Calculated properties

Q: What does r2SCAN meta-GGA give for the 12 O atoms (those within 4 Å of the defect) at an O vacancy holding one H (charge -1; as H on metal; the missing O was bonded to 3 In; nearest metals In at 1.8 Å, In at 2.3 Å, In at 2.5 Å, Zn at 2.9 Å and Ga at 3.0 Å) in In-Ga-Zn oxide (amorphous, 2:3:1 metal atomic ratio) (remark: not checked against measurements; a learned potential made the glass; metals trap two of the electrons, and in HSE06 such forms are almost never as stable as charge +1; without the cell's charged background, about 0.2 eV higher per unit of positive charge)?
A: The average initial-state O 1s BE shift vs. the same atoms in the defect-free cell is 0.08 eV.

Q: What does r²SCAN on HSE06 geometries give for Tc on Al's site in alpha-Al2O3 in R-3c (charge +2, spin 1, about C1 symmetry, nucleus: O with 1 Tc at 1.87 Å and 3 Al at 1.91 to 2.11 Å, 1.87 Å from the atom with the most spin) (remark: the sign means little, as η is near 1)?
A: The nuclear quadrupole coupling constant of ¹⁷O is 3.02 MHz.

Task: estimate the LC-ωPBE-D3(BJ)/SMD//B3LYP-D4 result for the aqueous oxidation of the Ge-H bond of Ge(SiH3)(OH)2-H (a cluster model of SiGe) by H2O2 (3 further explicit waters, etchant at 1 mol/L, multistep oxidation) (remark: this method missed its lab check).
Answer: relative Gibbs energy of the pre-reactive complex (25 °C, separated reactants as zero) 22.1 kJ mol⁻¹, ΔG(separated reactants → intermediate adduct) at 25 °C 91.3 kJ mol⁻¹, Gibbs energy at 25 °C of the 2nd TS (forming bond H–O, breaking bonds Ge–H and O–O) minus that of the separated reactants 170.2 kJ mol⁻¹ and Gibbs free energy of the product complex relative to the separated reactants at 25 °C -362.6 kJ mol⁻¹

Task: estimate the PBEsol on r²SCAN geometries result for an Y atom inserted into amorphous Ti$_{35}$Al$_{15}$N$_{50}$ (seeded in the largest open-volume sites and relaxed, site-averaged) (remark: the same calculation in r2SCAN missed its lab check; a learned potential made the glass; the glass settled further at some sites; other atoms move most in some hops; single hops understate the barrier to diffusion).
Answer: lowest barrier for a single hop 1.92 eV and solution energy at the saddle point of the lowest-barrier hop, relative to bulk Y 0.24 eV

Task: estimate the r2SCAN meta-GGA result for a Si vacancy with added 2 H near the interface of HfO2/SiO2 on Si0.75Ge0.25(001) strained to Si (3.1 Å into the Si$_{0.75}$Ge$_{0.25}$ from interface 1, its upper (001) face against SiO$_2$) (remark: one site in one model; a nearby site is lower; a lower state of another sort isn't counted; not checked against measurements).
Answer: binding energy against dissociation into 2 free H atoms (positive = bound), with charge -1 conserved 6.15 eV

Task: estimate the r²SCAN+rVV10 result for AlN in the flat-layer P6_3/mmc-type hexagonal structure (planarity imposed), with Mg on 8.33% and Zr on 8.33% of cation sites (wz (0001) in-plane lattice, ε$_∥$ = -3%, 1 SQS, Al$_{40}$Mg$_4$Zr$_4$N$_{48}$) (remark: not checked against measurements).
Answer: unit-cell edge length a 3.079 Å and cell parameter c 4.718 Å

Q: What does PBEsol ΔSCF on r²SCAN+rVV10 geometries give for an F atom (in ClF2; bonded to Cl, and to Hf of the surface) of reacted ClF3 (split into ClF2 (on Hf and O) and F (on Hf)) on hydroxylated monoclinic HfO2(001), with 7.6 bridging OH per nm² (coverage 0.95 per nm²) (remark: its lab check passed, but had no case like this; other products may be lower)?
A: The F 1s core-level binding energy (CLBE, from the surface's pre-adsorption vacuum level, aligned to one measured peak) is 690.18 eV.

Task: estimate the harmonic transition-state theory on rev-vdW-DF2 result for the reaction AlH(N(CH$_3$)$_2$)* → Al(N(CH$_3$)$_2$)* + H* on Al-terminated NiAl(100) (remark: this method missed its lab check on barriers).
Answer: decadic logarithm of the forward rate coefficient in s⁻¹ at 200 °C 10.1, decadic logarithm of the forward rate coefficient in s⁻¹ at 300 °C 10.7, decadic logarithm of the forward rate coefficient in s⁻¹ at 400 °C 11.1 and log10 of the reverse rate coefficient in s⁻¹ per surface site at 300 °C, for unit coverages of the reacting species 9.2

Q: What does r2SCAN meta-GGA give for an O atom (bonded to 2 In and 2 Zn; 2.80 Å from the defect) at an O vacancy (charge +2; the missing O was bonded to 2 In and 2 Zn; nearest metals In at 2.1 Å, Zn at 2.4 Å, In at 2.6 Å, Zn at 2.8 Å and Zn at 2.8 Å) in In-Ga-Zn oxide (amorphous, 5:1:3 metal atomic ratio) (remark: not checked against measurements; a learned potential made the glass; includes a lasting rearrangement of the glass; without the cell's charged background, about 0.2 eV higher per unit of positive charge; with the core hole its sign may differ)?
A: The O 1s binding energy shift without final-state effects, relative to the O average in the defect-free film is 0.10 eV and the ΔE$_B$(O 1s, initial state) with respect to the same site in the defect-free cell is 0.03 eV.

Q: What does r2SCAN meta-GGA give for interstitial Al diffusion along the (11-21) twin boundary in WC-type TaN (remark: not checked against measurements; some host atoms leave their sites in the lowest form; may depend on the cell's width)?
A: The migration energy along [1-100] is 2.94 eV, the lowest-direction migration energy relative to bulk is 0.21 eV and the migration barrier in the easiest direction minus the bulk's, plus the segregation energy is -5.50 eV.

Q: What does rev-vdW-DF2 give for P_Ru in Ru(10-11) (site depth 2.3 Å) (remark: this method missed its lab check on pure metals)?
A: The reaction energy of P-for-Ru substitution by PH$_3$ gas, with 3/2 H$_2$(g) and solid Ru as by-products is 0.25 eV and the segregation energy relative to the equivalent site 4.4 Å below the surface (negative if this site is favored) is 0.05 eV.

Task: estimate the result of a mean-field microkinetic model on r²SCAN+rVV10//rev-vdW-DF2 (worse than guessing on published processes) for thermal atomic layer deposition of Mo$_5$Si$_3$ from MoO$_2$Cl$_2$ followed by Si$_2$H$_6$ on the Si-terminated Mo$_5$Si$_3$(110) surface (doses: 10 Pa for 2 s then 100 Pa for 10 s, with 5 s purges) (remark: this model missed its lab check; some by-products' volatility is assumed; saturation is unsure, as dense layers rebuild the surface; no growth of Mo5Si3, with solid SiO2 favoured; that may be false, as this functional puts deposition too far uphill).
Answer: net Mo gain per ALD cycle at a substrate temperature of 100 °C 0.00 atoms/nm², net Si gain per ALD cycle at a substrate temperature of 100 °C 0.00 atoms/nm², net Mo gain per ALD cycle at a substrate temperature of 200 °C 0.00 atoms/nm², net Si gain per ALD cycle at a substrate temperature of 200 °C 0.00 atoms/nm², net Mo gain per ALD cycle at a substrate temperature of 300 °C 0.00 atoms/nm² and net Si gain per ALD cycle at a substrate temperature of 300 °C 0.00 atoms/nm²

Task: estimate the r2SCAN meta-GGA result for Mg diffusion along the Σ5 (310)[001] symmetric tilt grain boundary in bcc Mo (remark: this method missed its lab check).
Answer: energy of substitutional Mg relative to the lowest-energy Mg configuration there 0.00 eV, energy difference between the substitutional Mg–vacancy pair on Mo sites and the most stable state of Mg there 1.23 eV and energy difference between the Mg interstitial or interstitialcy and the most stable state of Mg there 1.98 eV

Task: estimate the transition-state theory on PBEsol with r²SCAN+rVV10's prefactor result for a single Au adatom on 1.5% biaxially tensile-strained Cu(100) (remark: not checked against measurements).
Answer: rate constant k$_{hop}$(25 °C) per path, easiest direction 23 s⁻¹, rate constant k$_{hop}$(100 °C) per path, easiest direction 3600 s⁻¹, rate constant k$_{hop}$(250 °C) per path, easiest direction 1.2e+06 s⁻¹ and rate constant k$_{hop}$(400 °C) per path, easiest direction 2.9e+07 s⁻¹

Task: estimate the r²SCAN on HSE06 geometries result for the point defect Cr$_{Sn}$ in rutile tin dioxide (charge 0, spin 1, about D2h symmetry, nucleus: Sn with 6 O at 2.06 to 2.08 Å, 3.69 Å from the atom with the most spin, mean of 4 alike).
Answer: Voronoi atomic spin population ρ 0.002 electrons

Task: estimate the r2SCAN meta-GGA result for the N$_{S}$-O$_{S}$ complex in 2H-molybdenum disulfide (2H polytype, at the measured lattice, charge -1, C3v symmetry, local vibrational mode: the 2nd highest of 3, 2-fold degenerate).
Answer: mode kinetic energy fraction on the defect N 0.87, mode kinetic energy fraction on the defect O 0.03, maximum kinetic energy distribution (KED) fraction among the 3 molybdenum atoms 2.02 Å from the defect's nitrogen 0.03, kinetic energy fraction of the mode localized on the 2nd largest contributor of the 3 Mo neighbors at 2.02 Å from the defect N 0.03 and 3rd largest fractional contribution to the mode kinetic energy among the 3 Mo neighbors 2.02 Å away from the N of the defect 0.03

Task: estimate the ωB97X-D3(BJ) result for the transition state for conversion of Al(CH$_3$)(NH$_2$)Cl and NH$_3$ into Al(NH$_2$)$_2$Cl and CH$_4$ by homogeneous vapor-phase protonolysis (reaction path with spin multiplicity 1).
Answer: forming H–C bond length 1.42 Å and Mayer bond index for the forming H-C bond 0.43

Q: What does rev-vdW-DF2 give for the reaction Ti(CH3)Cp2* → TiCp2* + CH3* on Si/Ti-terminated Ti5Si3(0001) (remark: the program warned about an electronic state)?
A: The Ti-C bond length in the transition state (breaking bond) is 3.20 Å, the ν‡ (magnitude of the imaginary frequency, fixed slab) is 141 1/cm, the net Bader charge of the adsorbate at the transition state is -1.60 e and the ZPE difference between transition state and initial state is -0.04 eV.

Task: estimate the r2SCAN meta-GGA result for Ta self-diffusion along the Σ7 (321)[-111] symmetric tilt grain boundary in bcc Ta (remark: this method missed its lab check; metastable, as the host can rebuild around the defect; may depend on the cell's width).
Answer: self-interstitial migration barrier along [1-45] (Ta) 1.93 eV

Q: What does RPBE//rev-vdW-DF2 give for CHC(O)CHC(CH)O on the (100) surface of iridium (remark: the same calculation in rev-vdW-DF2 missed its lab check)?
A: The formation energy referenced to gas-phase CH$_4$, H$_2$O and H$_2$ is 7.38 eV.

Q: What does ωB97M-V/C-PCM//B3LYP-D4 give for the rupture of the Si–N linkage of Si(OH)$_3$–NHSiH$_3$ (a molecular model of silicon nitride) on reaction with the F⁻ ion in water (2 additional explicit H₂O, etchant at 1 mol L⁻¹, associative reaction path) (remark: this method missed its lab check; in ωB97M-V/SMD it lies below a neighboring minimum, so is no barrier from that side)?
A: The G$_{rel}$ of the 3rd TS (H transfer, T = 25 °C, zero at separated reactants) is 51.4 kJ mol⁻¹ and the ΔG(TS4) vs. separated reactants (Si–N cleavage, 25 °C) is 35.8 kJ mol⁻¹.

Q: What does r2SCAN meta-GGA give for diffusion of interstitial rhenium in niobium nitride (NbN) in #187?
A: The Bader charge on Re in the most stable configuration is -0.01 e, the magnetic moment of Re in the lowest-energy state is 0 Bohr magnetons, the ground-state relaxation volume is 25.8 Å³, the shortest Re-N distance in the lowest-energy state is 1.83 Å and the shortest Re-Nb distance in the lowest-energy state is 2.36 Å.

Q: What does r²SCAN+rVV10 give for the band of the O-C stretch of CH3 bonded to O (mixed with the Si-O stretch of O bonded to C and Si; 2 modes per cell) at the reacting site after the step Si-H* + SiPh(OMe)3 → Si-SiPh(OMe)2* + MeOH on Si(100)-(2×1):H with one H bonded to each Si of every dimer (cell area 1.2 nm²) (remark: the product may have lower forms)?
A: The harmonic wavenumber of the lowest mode in the band is 1082 1/cm, the ω$_{harm}$ (highest mode of the band) is 1100 1/cm, the harmonic frequency ω seen with the IR field perpendicular to the surface plane is 1082 1/cm and the infrared absorption wavenumber (harmonic approx., in-plane field) is 1093 1/cm.

Task: estimate the r²SCAN+rVV10 result for the reaction Al-O + H2 → Al-H + H-O of one molecule with one Al-O bond in amorphous-phase HfAl$_2$O$_5$ (at one 1.79 Å bond picked as typical, with the attacked Al bonded to 4 O, and the leaving O to 2 Al and 2 Hf at angles of 107°, 109° and 110° to the bond, at the transition state) (remark: a learned potential made the glass; other bonds change too; the attacked bond doesn't fully break).
Answer: net Bader charge of the aluminum atom under attack 2.49 e, Bader charge of the leaving oxygen -1.44 e, Bader charge of the molecule-derived attacking H -0.49 e and Bader charge q(H) of the transferred atom 0.40 e

Q: What does PW6B95-D3(BJ)//ωB97X-D3(BJ) give for the exchange reaction Ga(C$_2$H$_5$)$_3$(g) + SiCl(CH$_3$)$_3$(g) → Ga(C$_2$H$_5$)$_2$Cl(g) + Si(CH$_2$CH$_3$)(CH$_3$)$_3$(g) (remark: not checked against measurements)?
A: The heat of reaction ΔH at 298 K is -46.1 kJ mol⁻¹.

Task: estimate the HSE06 hybrid DFT result for an O vacancy with added 2 H near the interface of Al$_2$O$_3$ on 4H-SiC(0001) (in a-Al$_2$O$_3$ 0.8 Å from interface 1, the Si-face 4H-SiC(0001)/a-Al$_2$O$_3$ interface) (remark: one site in one model; the passivant doesn't stay bonded at the defect).
Answer: net spin moment, q = +3 1 Bohr magnetons and peak single-atom spin from Hirshfeld population analysis, on Si, in the +3 charge state 0.48 Bohr magnetons

Q: What does rev-vdW-DF2//r²SCAN+rVV10 give for the etch step (*N)2Si(OH)2 + H2O(g) → (*N)Si(OH)3 + *NH (H2O breaking the Si-N back bond; once the site has reacted with 1 H2O) on amorphous Si$_3$N$_4$ with NH$_2$ and NH surface densities of 4.3 and 4.3 nm⁻² (Si center, neighbors before reaction O (1.65 Å), O (1.66 Å), N (1.74 Å) and N (1.74 Å), scission of the 1.74 Å bond, 1.16 nm² cell) (remark: r2SCAN+rVV10 missed its lab check on barriers; its edge-sharing tetrahedra may be unusually reactive; one patch of a glass that a learned potential made; one site of one small amorphous model; the surface is metastable, as it has a lower form)?
A: The forward barrier from the adsorbed state is 1.47 eV, the E$_{TS}$ (relative to separated reactants) is 0.78 eV and the activation energy of the reverse reaction is 1.17 eV.

Task: estimate the r2SCAN meta-GGA result for an O atom (bonded to 2 In and 2 Ga; 3.80 Å from the defect) at interstitial H (charge +1; as a hydroxyl; nearest metals In at 2.5 Å, In at 2.7 Å, In at 2.9 Å, In at 3.2 Å and In at 3.3 Å) in amorphous In-Ga-O with In:Ga = 3:1 (remark: not checked against measurements; a learned potential made the glass; without the cell's charged background, about 0.2 eV higher per unit of positive charge; with the core hole its sign may differ).
Answer: O 1s binding energy shift without final-state effects, relative to the O average in the defect-free film 0.71 eV and ΔE$_B$(O 1s, initial state) with respect to the same site in the defect-free cell 0.18 eV

Q: What does HSE06 on r²SCAN geometries give for an O atom (neighbours Ga at 1.85 Å (which has 4 O), Zn at 1.94 Å (4 O), In at 2.13 Å (3 O); 2.68 Å from the defect) at an O vacancy holding one H (charge -1; as H on metal; the missing O was bonded to 1 In and 2 Zn; nearest metals Zn at 1.6 Å, Zn at 1.8 Å, In at 1.8 Å, Zn at 2.8 Å and In at 2.9 Å) in In-Ga-Zn oxide (amorphous, 1:1:4 metal atomic ratio) (remark: such values missed their lab check; a learned potential made the glass; metals trap two of the electrons, and in HSE06 such forms are almost never as stable as charge +1)?
A: The ¹⁷O quadrupole coupling constant (C_Q) is 4.90 MHz and the quadrupole asymmetry parameter η is 0.84.

Q: What does LAK with a full core hole on r²SCAN geometries give for an O atom (neighbours Ga at 1.83 Å (which has 4 O), Ga at 1.91 Å (4 O), Zn at 2.00 Å (5 O); 2.59 Å from the defect) at an O vacancy (charge 0; the missing O was bonded to 3 Ga; nearest metals Ga at 1.5 Å, Ga at 1.8 Å, Ga at 2.4 Å, Zn at 3.2 Å and Ga at 3.5 Å) in amorphous Ga-Zn-O with Ga:Zn = 5:1 (broadening = 1 eV, energy calibrated to expt. ZnO peak) (remark: such values missed their lab check; a learned potential made the glass)?
A: The O K-edge absorption onset at a cross section of 0.25 Mb is 531.94 eV, the centroid energy of the O K-edge absorption spectrum between 528 and 548 eV is 538.55 eV, the X-ray absorption peak energy E$_p$ (O K edge, 1st of 5 peaks) is 535.2 eV, the energy of the 2nd of 5 peaks in the O K-edge XANES is 538.0 eV, the O K-edge XANES peak position (peak 3 of 5) is 540.5 eV and the energy position of peak 4 of 5 in the O K-edge X-ray absorption near-edge structure is 542.7 eV.

Task: estimate the r²SCAN+rVV10 result for V_O near the interface of orthorhombic Hf$_{0.5}$Zr$_{0.5}$O$_2$ with its (100) face on amorphous Al$_2$O$_3$ (5.1 Å into the amorphous Al2O3 from interface 1, total charge 0, reaction: the O vacancy + H2 → 2 H on its cations) (remark: one path at one site in one model; may include a change elsewhere in the stack; not checked against measurements).
Answer: ΔE$_{FS}$ vs. neutral site + H$_2$(g) -1.25 eV

Q: What does r²SCAN with semicore states give for a Ga atom (bonded to 4 O at 1.81 to 1.87 Å) in amorphous Ga-Zn-O with Ga:Zn = 1:1 (sample 4, generated by quenching, no defect introduced) (remark: such values missed their lab check; a learned potential made the glass)?
A: The ⁷¹Ga quadrupolar coupling constant C_Q is 7.5 MHz.